TiPtSi4 (Amm2) | PBE | electronic density of states near the Fermi level (within about 0.2 eV): 0.515 states/eV per atom